Relaxed structures from a DFT study of interstitial W inside the layer in free-standing monolayer WSi2N4

They can include metastable forms and reference structures, such as a clean host or a free molecule. Learned potentials proposed many of the starting structures, and made any amorphous part.

A slab (N144Si72W37, charge +2), relaxed in rev-vdW-DF2:
253
Lattice="17.4433 0 0 -8.7216 15.1063 0 0 0 23" pbc="T T F"
N 0 3.434 7.897
N -5.748 13.389 7.898
N 5.747 13.389 7.897
N 1.46 0.843 7.959
N 4.362 0.836 8.017
N 7.269 0.839 8.015
N 10.174 0.839 8.015
N 13.081 0.836 8.017
N 15.983 0.843 7.958
N 2.905 3.36 8.017
N 5.814 3.356 8.014
N 8.722 3.358 8.011
N 11.63 3.356 8.014
N 14.539 3.36 8.017
N -1.458 5.896 8.007
N 1.457 5.896 8.007
N 4.361 5.875 8.015
N 7.269 5.874 8.012
N 10.175 5.874 8.012
N 13.082 5.875 8.015
N -2.906 8.393 8.011
N 0 8.399 8.005
N 2.906 8.393 8.011
N 5.814 8.392 8.015
N 8.722 8.393 8.014
N 11.629 8.392 8.015
N -4.344 10.896 8.007
N -1.448 10.907 8.005
N 1.448 10.907 8.005
N 4.344 10.896 8.007
N 7.264 10.911 8.017
N 10.179 10.911 8.017
N -2.887 13.421 8.007
N 0 13.426 8.011
N 2.887 13.421 8.007
N 8.722 13.421 7.958
Si 0 1.761 8.321
Si -7.197 14.226 8.321
Si 7.196 14.226 8.321
Si 2.921 1.687 8.504
Si 5.821 1.681 8.501
Si 8.722 1.682 8.499
Si 11.622 1.681 8.501
Si 14.522 1.687 8.503
Si -1.46 4.227 8.481
Si 1.46 4.227 8.481
Si 4.366 4.201 8.501
Si 7.27 4.197 8.498
Si 10.174 4.197 8.498
Si 13.077 4.201 8.501
Si -2.912 6.722 8.5
Si 0 6.73 8.494
Si 2.912 6.722 8.5
Si 5.817 6.712 8.499
Si 8.722 6.712 8.498
Si 11.626 6.712 8.499
Si -4.356 9.223 8.5
Si -1.452 9.233 8.495
Si 1.452 9.233 8.495
Si 4.356 9.223 8.5
Si 7.267 9.225 8.501
Si 10.176 9.225 8.501
Si -5.791 11.728 8.481
Si -2.894 11.742 8.494
Si 0 11.748 8.495
Si 2.894 11.742 8.493
Si 5.791 11.728 8.481
Si 8.722 11.733 8.504
Si -4.331 14.257 8.481
Si -1.444 14.267 8.5
Si 1.444 14.267 8.5
Si 4.331 14.257 8.481
N 0 1.942 10.105
N -7.04 14.135 10.105
N 7.04 14.135 10.104
N 5.812 1.679 10.25
N 8.722 1.681 10.248
N 11.632 1.679 10.249
N -1.456 4.232 10.239
N 1.456 4.232 10.239
N 4.359 4.194 10.249
N 7.268 4.196 10.247
N 10.176 4.196 10.247
N 13.084 4.194 10.249
N -2.91 6.72 10.248
N 0 6.73 10.242
N 2.91 6.72 10.248
N 5.817 6.712 10.248
N 8.722 6.714 10.247
N 11.626 6.712 10.248
N -4.357 9.226 10.248
N -1.452 9.233 10.244
N 1.452 9.233 10.244
N 4.357 9.226 10.248
N 7.27 9.234 10.249
N 10.174 9.234 10.25
N -5.784 11.729 10.239
N -2.893 11.741 10.243
N 0 11.748 10.244
N 2.893 11.741 10.242
N 5.785 11.729 10.239
N -4.329 14.251 10.239
N -1.447 14.267 10.248
N 1.447 14.267 10.248
N 4.329 14.251 10.239
N 2.892 1.67 10.254
N 14.551 1.67 10.253
N 8.722 11.767 10.254
W 0 0 10.425
W 8.722 0.002 11.5
W 4.355 2.514 11.5
W 7.268 2.519 11.5
W 10.175 2.519 11.5
W 13.089 2.514 11.5
W -1.446 2.577 11.5
W 1.446 2.577 11.5
W -2.912 5.049 11.5
W 2.912 5.049 11.5
W 5.816 5.035 11.5
W 8.722 5.035 11.5
W 11.628 5.035 11.5
W 0 5.069 11.5
W -1.454 7.561 11.5
W 1.454 7.561 11.5
W 4.363 7.552 11.5
W 7.269 7.553 11.5
W 10.174 7.552 11.5
W 13.08 7.552 11.5
W -5.805 10.06 11.5
W -2.9 10.066 11.5
W 0 10.071 11.5
W 2.9 10.066 11.5
W 5.805 10.06 11.5
W 8.722 10.078 11.5
W -7.213 12.566 11.5
W -4.332 12.572 11.5
W -1.446 12.585 11.5
W 1.446 12.585 11.5
W 4.332 12.572 11.5
W 7.213 12.566 11.5
W -5.767 15.07 11.5
W -2.893 15.104 11.5
W 2.893 15.104 11.5
W 5.767 15.07 11.5
W 0 0 12.575
N 2.892 1.67 12.747
N 14.551 1.67 12.747
N 8.722 11.767 12.747
N 5.812 1.679 12.751
N 8.722 1.681 12.752
N 11.632 1.679 12.751
N -1.456 4.232 12.761
N 1.456 4.232 12.761
N 4.359 4.194 12.751
N 7.268 4.196 12.753
N 10.176 4.196 12.753
N 13.084 4.194 12.751
N -2.91 6.72 12.752
N 0 6.73 12.758
N 2.91 6.72 12.752
N 5.817 6.712 12.752
N 8.722 6.714 12.753
N 11.626 6.712 12.752
N -4.357 9.226 12.752
N -1.452 9.233 12.756
N 1.452 9.233 12.756
N 4.357 9.226 12.752
N 7.27 9.234 12.751
N 10.174 9.234 12.751
N -5.784 11.729 12.761
N -2.893 11.741 12.758
N 0 11.748 12.756
N 2.893 11.741 12.757
N 5.784 11.729 12.761
N -4.328 14.251 12.761
N -1.447 14.267 12.752
N 1.447 14.267 12.752
N 4.329 14.251 12.761
N 0 1.942 12.895
N -7.04 14.135 12.895
N 7.04 14.136 12.896
Si 2.921 1.687 14.497
Si 5.821 1.681 14.499
Si 8.722 1.682 14.501
Si 11.622 1.681 14.499
Si 14.522 1.687 14.497
Si -1.46 4.227 14.519
Si 1.46 4.227 14.519
Si 4.366 4.201 14.499
Si 7.27 4.197 14.502
Si 10.174 4.197 14.502
Si 13.077 4.201 14.499
Si -2.912 6.722 14.5
Si 0 6.73 14.506
Si 2.912 6.722 14.5
Si 5.817 6.712 14.501
Si 8.722 6.712 14.502
Si 11.626 6.712 14.501
Si -4.356 9.223 14.5
Si -1.452 9.233 14.505
Si 1.452 9.233 14.505
Si 4.356 9.223 14.5
Si 7.267 9.225 14.499
Si 10.176 9.225 14.499
Si -5.791 11.728 14.519
Si -2.894 11.742 14.507
Si 0 11.748 14.505
Si 2.894 11.742 14.506
Si 5.791 11.728 14.519
Si 8.722 11.733 14.497
Si -4.331 14.257 14.519
Si -1.444 14.267 14.5
Si 1.444 14.267 14.5
Si 4.331 14.257 14.519
Si 0 1.761 14.679
Si -7.197 14.226 14.679
Si 7.197 14.226 14.68
N 1.46 0.843 15.042
N 4.362 0.836 14.983
N 7.269 0.839 14.985
N 10.174 0.839 14.985
N 13.081 0.836 14.983
N 15.984 0.843 15.042
N 2.905 3.36 14.983
N 5.814 3.356 14.986
N 8.722 3.358 14.989
N 11.63 3.356 14.986
N 14.539 3.36 14.983
N -1.457 5.896 14.993
N 1.457 5.896 14.993
N 4.361 5.875 14.985
N 7.269 5.874 14.989
N 10.175 5.874 14.989
N 13.082 5.875 14.985
N -2.906 8.393 14.989
N 0 8.399 14.995
N 2.906 8.393 14.989
N 5.814 8.392 14.985
N 8.722 8.393 14.986
N 11.629 8.392 14.985
N -4.344 10.896 14.993
N -1.448 10.907 14.995
N 1.448 10.907 14.995
N 4.344 10.896 14.993
N 7.264 10.911 14.983
N 10.179 10.911 14.983
N -2.887 13.421 14.993
N 0 13.426 14.989
N 2.887 13.421 14.993
N 8.722 13.421 15.042
N 0 3.434 15.103
N -5.748 13.389 15.103
N 5.747 13.389 15.103

A slab (N144Si72W37, charge +1, net moment 1 μB), relaxed in rev-vdW-DF2:
253
Lattice="17.4433 0 0 -8.7216 15.1063 0 0 0 23" pbc="T T F"
N 1.465 0.846 7.937
N 15.978 0.846 7.936
N 0 3.436 7.88
N -5.746 13.388 7.88
N 5.746 13.388 7.88
N 8.722 13.414 7.935
N 4.364 0.835 8.011
N 7.269 0.839 8.012
N 10.174 0.839 8.012
N 13.08 0.835 8.011
N 2.905 3.361 8.01
N 5.813 3.356 8.011
N 8.722 3.358 8.009
N 11.63 3.356 8.011
N 14.538 3.361 8.011
N -1.457 5.897 8.003
N 1.457 5.897 8.003
N 4.361 5.876 8.012
N 7.269 5.874 8.009
N 10.175 5.874 8.009
N 13.082 5.876 8.012
N -2.906 8.393 8.008
N 0 8.399 8.002
N 2.906 8.393 8.008
N 5.814 8.391 8.012
N 8.722 8.394 8.011
N 11.63 8.391 8.012
N -4.344 10.896 8.003
N -1.448 10.907 8.003
N 1.448 10.907 8.003
N 4.344 10.896 8.003
N 7.263 10.91 8.011
N 10.18 10.909 8.011
N -2.886 13.42 8.003
N 0 13.426 8.008
N 2.887 13.42 8.003
Si 0 1.758 8.32
Si -7.199 14.227 8.321
Si 7.2 14.227 8.32
Si 2.919 1.685 8.502
Si 5.819 1.679 8.504
Si 8.722 1.681 8.502
Si 11.625 1.679 8.504
Si 14.525 1.685 8.501
Si -1.456 4.224 8.481
Si 1.456 4.224 8.481
Si 4.363 4.2 8.504
Si 7.269 4.197 8.501
Si 10.174 4.197 8.501
Si 13.08 4.2 8.504
Si -2.911 6.721 8.502
Si 0 6.728 8.496
Si 2.911 6.721 8.502
Si 5.816 6.713 8.502
Si 8.722 6.713 8.501
Si 11.627 6.713 8.502
Si -4.356 9.225 8.503
Si -1.452 9.233 8.498
Si 1.452 9.233 8.498
Si 4.356 9.225 8.503
Si 7.266 9.228 8.504
Si 10.177 9.228 8.504
Si -5.792 11.733 8.481
Si -2.895 11.742 8.497
Si 0 11.748 8.498
Si 2.895 11.742 8.497
Si 5.792 11.734 8.481
Si 8.722 11.736 8.501
Si -4.336 14.256 8.481
Si -1.445 14.267 8.503
Si 1.445 14.267 8.503
Si 4.336 14.255 8.481
N 0 1.937 10.085
N -7.045 14.138 10.086
N 7.045 14.138 10.085
N 2.898 1.673 10.249
N 5.812 1.677 10.25
N 8.722 1.681 10.248
N 11.631 1.677 10.25
N 14.546 1.673 10.249
N -1.454 4.229 10.236
N 1.454 4.228 10.236
N 4.359 4.195 10.25
N 7.268 4.196 10.247
N 10.176 4.196 10.247
N 13.085 4.195 10.25
N -2.91 6.72 10.248
N 0 6.729 10.243
N 2.91 6.72 10.248
N 5.816 6.713 10.248
N 8.722 6.714 10.247
N 11.627 6.713 10.248
N -4.357 9.227 10.248
N -1.452 9.233 10.244
N 1.452 9.233 10.244
N 4.357 9.227 10.248
N 7.268 9.234 10.25
N 10.175 9.234 10.25
N -5.787 11.733 10.237
N -2.894 11.742 10.243
N 0 11.747 10.244
N 2.894 11.742 10.243
N 5.787 11.733 10.236
N 8.722 11.761 10.249
N -4.333 14.251 10.237
N -1.447 14.266 10.248
N 1.448 14.266 10.248
N 4.333 14.251 10.236
W 0 0.001 10.429
W 8.722 0.002 11.5
W 4.355 2.515 11.5
W 7.267 2.518 11.5
W 10.176 2.518 11.5
W 13.088 2.515 11.5
W -1.45 2.566 11.5
W 1.45 2.566 11.5
W -2.908 5.047 11.5
W 2.908 5.047 11.5
W 5.815 5.035 11.5
W 8.722 5.035 11.5
W 11.628 5.035 11.5
W 0 5.063 11.5
W -1.454 7.561 11.5
W 1.454 7.561 11.5
W 4.362 7.552 11.5
W 7.269 7.553 11.5
W 10.174 7.553 11.5
W 13.081 7.552 11.5
W -5.805 10.065 11.5
W -2.901 10.067 11.5
W 0 10.071 11.5
W 2.901 10.067 11.5
W 5.805 10.065 11.5
W 8.722 10.077 11.5
W -7.224 12.567 11.5
W -4.337 12.575 11.5
W -1.447 12.585 11.5
W 1.447 12.585 11.5
W 4.337 12.575 11.5
W 7.225 12.568 11.5
W -5.774 15.079 11.5
W -2.897 15.101 11.5
W 2.897 15.101 11.5
W 5.775 15.079 11.5
W 0.001 0 12.571
N 2.898 1.673 12.751
N 5.812 1.677 12.75
N 8.722 1.681 12.752
N 11.631 1.677 12.75
N 14.546 1.673 12.751
N -1.454 4.229 12.763
N 1.454 4.228 12.764
N 4.359 4.195 12.75
N 7.267 4.196 12.753
N 10.176 4.196 12.753
N 13.084 4.195 12.75
N -2.91 6.72 12.752
N 0 6.729 12.757
N 2.91 6.72 12.752
N 5.816 6.713 12.752
N 8.722 6.714 12.753
N 11.627 6.713 12.752
N -4.357 9.227 12.752
N -1.452 9.233 12.756
N 1.452 9.233 12.756
N 4.357 9.227 12.752
N 7.268 9.234 12.75
N 10.175 9.234 12.75
N -5.787 11.733 12.764
N -2.894 11.742 12.757
N 0 11.747 12.756
N 2.894 11.742 12.757
N 5.787 11.733 12.764
N 8.722 11.76 12.751
N -4.333 14.251 12.764
N -1.447 14.266 12.752
N 1.448 14.266 12.752
N 4.333 14.251 12.764
N -0.001 1.937 12.915
N -7.044 14.137 12.915
N 7.045 14.138 12.915
Si 2.919 1.685 14.499
Si 5.819 1.679 14.496
Si 8.722 1.681 14.498
Si 11.625 1.679 14.496
Si 14.524 1.685 14.499
Si -1.456 4.224 14.519
Si 1.456 4.224 14.519
Si 4.363 4.2 14.496
Si 7.269 4.197 14.499
Si 10.174 4.197 14.499
Si 13.08 4.2 14.496
Si -2.911 6.721 14.497
Si 0 6.728 14.503
Si 2.911 6.721 14.497
Si 5.816 6.713 14.498
Si 8.722 6.713 14.499
Si 11.627 6.713 14.498
Si -4.356 9.225 14.498
Si -1.452 9.232 14.502
Si 1.452 9.233 14.502
Si 4.356 9.225 14.497
Si 7.266 9.228 14.496
Si 10.177 9.228 14.496
Si -5.792 11.733 14.519
Si -2.895 11.742 14.504
Si 0 11.748 14.502
Si 2.895 11.742 14.503
Si 5.792 11.733 14.519
Si 8.722 11.736 14.499
Si -4.336 14.255 14.519
Si -1.445 14.267 14.498
Si 1.445 14.267 14.497
Si 4.336 14.255 14.519
Si 0 1.758 14.68
Si -7.199 14.227 14.68
Si 7.199 14.227 14.679
N 4.364 0.835 14.99
N 7.269 0.839 14.988
N 10.174 0.839 14.988
N 13.079 0.835 14.989
N 2.905 3.362 14.989
N 5.813 3.356 14.989
N 8.722 3.358 14.991
N 11.63 3.356 14.989
N 14.538 3.362 14.989
N -1.457 5.897 14.997
N 1.457 5.897 14.997
N 4.361 5.876 14.988
N 7.269 5.874 14.991
N 10.175 5.874 14.991
N 13.082 5.876 14.988
N -2.906 8.393 14.992
N 0 8.399 14.998
N 2.906 8.393 14.992
N 5.814 8.391 14.988
N 8.722 8.394 14.989
N 11.63 8.391 14.988
N -4.344 10.896 14.997
N -1.448 10.907 14.998
N 1.448 10.907 14.998
N 4.344 10.896 14.997
N 7.263 10.909 14.989
N 10.18 10.91 14.989
N -2.886 13.42 14.997
N 0 13.426 14.992
N 2.886 13.42 14.997
N 1.465 0.846 15.063
N 15.977 0.846 15.064
N 0 3.437 15.12
N -5.745 13.388 15.12
N 5.745 13.388 15.12
N 8.721 13.414 15.063

A slab (N144Si72W37), relaxed in rev-vdW-DF2:
253
Lattice="17.4433 0 0 -8.7216 15.1063 0 0 0 23" pbc="T T F"
N 1.471 0.849 7.911
N 15.974 0.849 7.913
N 0 3.438 7.86
N -5.744 13.387 7.86
N 5.744 13.387 7.861
N 8.722 13.408 7.911
N 4.365 0.835 8.004
N 7.269 0.839 8.009
N 10.174 0.839 8.009
N 13.078 0.835 8.005
N 2.906 3.363 8.005
N 5.813 3.356 8.009
N 8.722 3.358 8.006
N 11.63 3.356 8.009
N 14.538 3.363 8.004
N -1.457 5.897 7.999
N 1.457 5.897 7.999
N 4.361 5.876 8.009
N 7.268 5.875 8.006
N 10.175 5.874 8.006
N 13.082 5.876 8.009
N -2.906 8.393 8.005
N 0 8.399 8
N 2.906 8.393 8.005
N 5.814 8.391 8.009
N 8.722 8.394 8.009
N 11.63 8.391 8.009
N -4.343 10.896 7.999
N -1.448 10.907 8
N 1.448 10.907 8
N 4.343 10.896 7.999
N 7.262 10.908 8.005
N 10.181 10.908 8.004
N -2.886 13.42 7.999
N 0 13.426 8.005
N 2.886 13.42 7.999
Si 0 1.755 8.317
Si -7.203 14.229 8.317
Si 7.202 14.229 8.317
Si 2.915 1.683 8.499
Si 5.816 1.677 8.507
Si 8.722 1.68 8.505
Si 11.627 1.677 8.507
Si 14.528 1.683 8.499
Si -1.452 4.22 8.481
Si 1.452 4.22 8.481
Si 4.361 4.198 8.507
Si 7.268 4.196 8.504
Si 10.175 4.196 8.504
Si 13.083 4.198 8.507
Si -2.909 6.72 8.505
Si 0 6.726 8.499
Si 2.91 6.72 8.505
Si 5.815 6.713 8.505
Si 8.722 6.714 8.504
Si 11.628 6.713 8.505
Si -4.356 9.226 8.505
Si -1.452 9.232 8.501
Si 1.452 9.232 8.501
Si 4.356 9.226 8.505
Si 7.266 9.231 8.508
Si 10.177 9.231 8.507
Si -5.793 11.739 8.481
Si -2.897 11.743 8.499
Si 0 11.748 8.501
Si 2.897 11.743 8.5
Si 5.793 11.739 8.481
Si 8.722 11.74 8.498
Si -4.341 14.254 8.481
Si -1.447 14.266 8.505
Si 1.447 14.266 8.505
Si 4.341 14.254 8.481
N 0.001 1.931 10.064
N -7.051 14.142 10.064
N 7.051 14.141 10.064
N 2.902 1.675 10.245
N 8.722 1.68 10.248
N 14.541 1.676 10.245
N -1.451 4.223 10.233
N 1.451 4.223 10.234
N 7.267 4.196 10.247
N 10.176 4.196 10.247
N -2.909 6.719 10.248
N 0 6.727 10.244
N 2.909 6.719 10.248
N 5.816 6.713 10.248
N 8.722 6.715 10.247
N 11.628 6.713 10.248
N -4.357 9.228 10.248
N -1.452 9.233 10.244
N 1.452 9.233 10.244
N 4.357 9.228 10.248
N -5.79 11.738 10.233
N -2.896 11.743 10.243
N 0 11.747 10.244
N 2.896 11.743 10.244
N 5.79 11.738 10.234
N 8.722 11.755 10.245
N -4.339 14.252 10.233
N -1.449 14.266 10.248
N 1.449 14.266 10.248
N 4.339 14.252 10.234
N 5.812 1.676 10.25
N 11.631 1.676 10.25
N 4.358 4.196 10.25
N 13.086 4.196 10.25
N 7.267 9.235 10.25
N 10.176 9.235 10.25
W -0.001 0.001 10.432
W 8.722 0.001 11.5
W 4.355 2.514 11.5
W 7.267 2.518 11.5
W 10.176 2.518 11.5
W 13.088 2.514 11.5
W -1.454 2.553 11.5
W 1.454 2.553 11.5
W -2.903 5.044 11.5
W 2.903 5.044 11.5
W 5.814 5.034 11.5
W 8.722 5.035 11.5
W 11.63 5.034 11.5
W 0 5.056 11.5
W -4.361 7.553 11.5
W -1.454 7.56 11.5
W 1.454 7.559 11.5
W 4.361 7.553 11.5
W 7.269 7.554 11.5
W 10.175 7.554 11.5
W -5.805 10.07 11.5
W -2.902 10.068 11.5
W 0 10.071 11.5
W 2.902 10.068 11.5
W 5.805 10.07 11.5
W 8.722 10.078 11.5
W -7.238 12.571 11.5
W -4.343 12.578 11.5
W -1.448 12.586 11.5
W 1.448 12.585 11.5
W 4.343 12.578 11.5
W 7.238 12.571 11.5
W -5.784 15.089 11.5
W -2.902 15.098 11.5
W 2.902 15.099 11.5
W 5.784 15.089 11.5
W 0.001 0 12.569
N 5.812 1.676 12.749
N 11.631 1.676 12.749
N 4.358 4.196 12.75
N 13.086 4.196 12.749
N 7.267 9.235 12.75
N 10.176 9.235 12.749
N 2.902 1.676 12.755
N 8.722 1.68 12.751
N 14.542 1.675 12.755
N -1.451 4.224 12.766
N 1.451 4.224 12.766
N 7.267 4.196 12.752
N 10.176 4.196 12.752
N -2.909 6.719 12.752
N 0 6.727 12.756
N 2.909 6.719 12.752
N 5.816 6.713 12.752
N 8.722 6.715 12.752
N 11.627 6.713 12.752
N -4.357 9.228 12.751
N -1.452 9.233 12.755
N 1.452 9.233 12.755
N 4.357 9.228 12.752
N -5.79 11.738 12.766
N -2.896 11.743 12.756
N 0 11.747 12.755
N 2.896 11.743 12.756
N 5.79 11.738 12.767
N 8.722 11.755 12.755
N -4.338 14.252 12.766
N -1.449 14.266 12.751
N 1.448 14.266 12.752
N 4.338 14.252 12.766
N 0 1.93 12.936
N -7.05 14.141 12.937
N 7.051 14.141 12.936
Si 2.915 1.683 14.501
Si 5.816 1.677 14.492
Si 8.722 1.68 14.495
Si 11.627 1.677 14.492
Si 14.528 1.683 14.501
Si -1.452 4.22 14.519
Si 1.452 4.22 14.519
Si 4.361 4.198 14.492
Si 7.268 4.196 14.496
Si 10.175 4.196 14.496
Si 13.083 4.198 14.492
Si -2.91 6.72 14.494
Si 0 6.726 14.5
Si 2.91 6.72 14.495
Si 5.815 6.713 14.495
Si 8.722 6.714 14.496
Si 11.628 6.713 14.495
Si -4.356 9.226 14.494
Si -1.452 9.232 14.499
Si 1.452 9.232 14.499
Si 4.356 9.226 14.495
Si 7.266 9.231 14.492
Si 10.177 9.231 14.492
Si -5.793 11.739 14.519
Si -2.897 11.743 14.5
Si 0 11.748 14.499
Si 2.896 11.743 14.5
Si 5.793 11.739 14.519
Si 8.722 11.74 14.501
Si -4.341 14.254 14.519
Si -1.447 14.266 14.494
Si 1.447 14.266 14.494
Si 4.341 14.254 14.519
Si 0 1.755 14.683
Si -7.202 14.228 14.683
Si 7.202 14.229 14.683
N 4.365 0.835 14.995
N 7.269 0.839 14.991
N 10.174 0.839 14.991
N 13.078 0.835 14.995
N 2.906 3.363 14.995
N 5.813 3.356 14.99
N 8.722 3.357 14.993
N 11.63 3.356 14.99
N 14.537 3.363 14.995
N -1.457 5.897 15.001
N 1.457 5.897 15.001
N 4.361 5.876 14.991
N 7.269 5.874 14.993
N 10.175 5.874 14.993
N 13.082 5.876 14.991
N -2.906 8.393 14.995
N 0 8.399 15
N 2.906 8.393 14.995
N 5.814 8.391 14.991
N 8.722 8.394 14.99
N 11.63 8.391 14.991
N -4.343 10.896 15.001
N -1.448 10.907 15
N 1.448 10.907 15
N 4.343 10.896 15.001
N 7.262 10.908 14.995
N 10.181 10.908 14.995
N -2.886 13.42 15.001
N 0 13.426 14.995
N 2.886 13.42 15.001
N 1.47 0.849 15.087
N 15.973 0.849 15.089
N 0 3.439 15.14
N -5.744 13.387 15.139
N 5.744 13.387 15.14
N 8.722 13.409 15.088

A slab (N144Si72W37, charge -1, net moment 1 μB), relaxed in rev-vdW-DF2:
253
Lattice="17.4433 0 0 -8.7216 15.1063 0 0 0 23" pbc="T T F"
N 1.501 0.867 7.856
N 15.942 0.867 7.857
N 0 3.418 7.867
N -5.762 13.398 7.867
N 5.763 13.398 7.867
N 8.722 13.372 7.855
N 4.374 0.835 7.999
N 7.271 0.839 8.005
N 10.172 0.839 8.005
N 13.069 0.835 8
N 2.91 3.371 8
N 5.814 3.357 8.008
N 8.722 3.357 8.003
N 11.629 3.357 8.008
N 14.533 3.37 8
N -1.456 5.893 7.996
N 1.456 5.893 7.996
N 4.362 5.877 8.006
N 7.269 5.874 8.004
N 10.175 5.874 8.004
N 13.081 5.877 8.006
N -2.906 8.393 8.002
N 0 8.398 7.996
N 2.906 8.393 8.002
N 5.813 8.39 8.006
N 8.722 8.393 8.008
N 11.631 8.39 8.006
N -4.346 10.899 7.996
N -1.449 10.907 7.996
N 1.449 10.907 7.996
N 4.346 10.899 7.996
N 7.258 10.9 8
N 10.185 10.9 8
N -2.891 13.421 7.996
N 0 13.427 8.002
N 2.891 13.421 7.996
Si 0 1.706 8.327
Si -7.246 14.254 8.328
Si 7.246 14.254 8.329
Si 2.918 1.685 8.483
Si 5.817 1.676 8.51
Si 8.722 1.679 8.507
Si 11.627 1.676 8.51
Si 14.525 1.685 8.483
Si -1.446 4.209 8.48
Si 1.446 4.209 8.48
Si 4.36 4.2 8.51
Si 7.267 4.196 8.506
Si 10.176 4.196 8.506
Si 13.084 4.2 8.51
Si -2.907 6.718 8.506
Si 0 6.723 8.501
Si 2.907 6.718 8.506
Si 5.815 6.714 8.507
Si 8.722 6.715 8.507
Si 11.629 6.714 8.507
Si -4.358 9.23 8.506
Si -1.452 9.232 8.502
Si 1.452 9.232 8.502
Si 4.358 9.23 8.506
Si 7.264 9.231 8.51
Si 10.179 9.231 8.51
Si -2.9 11.745 8.501
Si 0 11.748 8.502
Si 2.9 11.745 8.501
Si 8.722 11.736 8.483
Si -5.8 11.75 8.481
Si 5.8 11.75 8.481
Si -4.355 14.254 8.48
Si -1.45 14.265 8.506
Si 1.45 14.265 8.506
Si 4.355 14.254 8.48
N 0.001 1.932 10.068
N -7.05 14.141 10.069
N 7.049 14.14 10.069
N 2.902 1.676 10.238
N 8.722 1.68 10.248
N 14.542 1.675 10.238
N -1.452 4.224 10.233
N 1.452 4.224 10.233
N 7.268 4.196 10.248
N 10.176 4.196 10.248
N -2.908 6.719 10.248
N 0 6.727 10.244
N 2.908 6.719 10.248
N 5.816 6.713 10.248
N 8.722 6.714 10.248
N 11.628 6.713 10.248
N -4.357 9.228 10.248
N -1.452 9.233 10.244
N 1.452 9.233 10.244
N 4.357 9.228 10.248
N -5.791 11.737 10.234
N -2.896 11.743 10.244
N 0 11.747 10.244
N 2.896 11.743 10.244
N 5.79 11.737 10.234
N 8.722 11.755 10.238
N -4.338 14.252 10.234
N -1.449 14.265 10.248
N 1.449 14.265 10.248
N 4.338 14.252 10.234
N 5.813 1.676 10.251
N 11.63 1.676 10.251
N 4.359 4.196 10.251
N 13.085 4.196 10.251
N 7.267 9.233 10.251
N 10.177 9.233 10.251
W -0.001 0.001 10.419
W 8.722 0 11.5
W 4.353 2.513 11.5
W 7.267 2.517 11.5
W 10.177 2.517 11.5
W 13.091 2.513 11.5
W -1.453 2.553 11.5
W 1.454 2.553 11.501
W -2.902 5.043 11.5
W 2.902 5.044 11.5
W 5.814 5.034 11.5
W 8.722 5.035 11.5
W 11.63 5.034 11.5
W 0 5.055 11.5
W -4.361 7.553 11.5
W -1.453 7.559 11.5
W 1.453 7.559 11.5
W 4.361 7.553 11.5
W 7.269 7.554 11.5
W 10.175 7.554 11.5
W -5.805 10.071 11.5
W -2.902 10.068 11.5
W 0 10.071 11.5
W 2.902 10.068 11.5
W 5.805 10.071 11.5
W 8.722 10.08 11.5
W -7.238 12.571 11.501
W -4.345 12.579 11.5
W -1.449 12.586 11.5
W 1.448 12.585 11.5
W 4.345 12.579 11.5
W 7.238 12.571 11.501
W -5.785 15.089 11.5
W -2.903 15.098 11.5
W 2.903 15.098 11.5
W 5.785 15.088 11.5
W 0 0.001 12.582
N 5.813 1.676 12.749
N 11.63 1.676 12.749
N 4.359 4.196 12.749
N 13.085 4.196 12.749
N 7.267 9.233 12.749
N 10.177 9.233 12.749
N 2.902 1.675 12.763
N 8.722 1.68 12.751
N 14.542 1.675 12.762
N -1.452 4.224 12.767
N 1.452 4.224 12.767
N 7.268 4.196 12.752
N 10.176 4.196 12.752
N -2.908 6.719 12.752
N 0 6.727 12.756
N 2.908 6.719 12.752
N 5.816 6.713 12.752
N 8.722 6.714 12.752
N 11.628 6.713 12.752
N -4.357 9.228 12.752
N -1.452 9.233 12.756
N 1.452 9.233 12.756
N 4.357 9.228 12.752
N -5.79 11.737 12.767
N -2.896 11.743 12.756
N 0 11.747 12.756
N 2.896 11.743 12.756
N 5.79 11.737 12.767
N 8.722 11.755 12.763
N -4.338 14.252 12.767
N -1.449 14.265 12.752
N 1.449 14.265 12.752
N 4.338 14.252 12.767
N 0 1.932 12.933
N -7.049 14.14 12.932
N 7.05 14.141 12.932
Si 2.918 1.685 14.518
Si 5.817 1.676 14.489
Si 8.722 1.679 14.493
Si 11.627 1.676 14.49
Si 14.526 1.685 14.517
Si -1.446 4.209 14.52
Si 1.446 4.209 14.52
Si 4.359 4.199 14.49
Si 7.267 4.196 14.493
Si 10.176 4.196 14.493
Si 13.084 4.199 14.49
Si -2.907 6.718 14.493
Si 0 6.723 14.499
Si 2.907 6.718 14.494
Si 5.815 6.714 14.493
Si 8.722 6.714 14.494
Si 11.629 6.714 14.493
Si -4.358 9.23 14.494
Si -1.452 9.232 14.497
Si 1.452 9.232 14.497
Si 4.358 9.23 14.494
Si 7.264 9.231 14.49
Si 10.179 9.231 14.49
Si -2.9 11.745 14.499
Si 0 11.748 14.497
Si 2.9 11.745 14.499
Si 5.8 11.75 14.52
Si 8.722 11.736 14.518
Si -5.8 11.75 14.52
Si -4.355 14.254 14.52
Si -1.451 14.265 14.493
Si 1.45 14.265 14.493
Si 4.354 14.254 14.52
Si 0.001 1.706 14.674
Si -7.246 14.254 14.673
Si 7.245 14.253 14.673
N 4.374 0.835 15.001
N 7.271 0.839 14.994
N 10.172 0.839 14.994
N 13.07 0.835 15.001
N 2.91 3.37 15.001
N 5.814 3.357 14.992
N 8.722 3.357 14.996
N 11.629 3.357 14.992
N 14.533 3.37 15.001
N -1.456 5.893 15.004
N 1.456 5.893 15.004
N 4.362 5.877 14.994
N 7.268 5.874 14.996
N 10.175 5.874 14.996
N 13.081 5.877 14.994
N -2.906 8.393 14.998
N 0 8.398 15.003
N 2.906 8.393 14.998
N 5.813 8.39 14.994
N 8.722 8.393 14.992
N 11.631 8.39 14.994
N -4.346 10.899 15.004
N -1.449 10.907 15.003
N 1.449 10.907 15.003
N 4.346 10.899 15.004
N 7.258 10.9 15.001
N 10.186 10.9 15.001
N -2.89 13.421 15.004
N 0 13.427 14.998
N 2.89 13.421 15.004
N 1.501 0.867 15.144
N 15.943 0.866 15.143
N 0 3.418 15.134
N -5.762 13.398 15.133
N 5.762 13.397 15.134
N 8.722 13.372 15.145
